r2SCAN run on monoclinic BiLuO4 (C2/c) finished: mean Lu-site bond distance (CN = 8) = 2.330 Å